{"formula": "the reaction SiOC(CH3)(CHC(CH3)(O))* → acac* + Si* on Ir(100)", "case": "acac: acetylacetonate", "xc": "rev-vdW-DF2", "remark": "not checked against measurements", "reaction energy (each species adsorbed separately) [eV]": -0.27}